According to diffusion Monte Carlo on cohesion (with LDA's fixed nodes), BaAl(BO3)F2 in P-62c has a cohesive energy by diffusion Monte Carlo of 6.16 eV per atom.